Calculated properties

Within SevenNet-0 (machine-learned potential), GaInLa<sub>2</sub>O<sub>6</sub> (R-3) (remark: doubtful: the cell and its end members may not have kept one structure) is found to have an energy of mixing from LaGaO3 and LaInO3 in the R-3c structure of 10.09 meV/atom.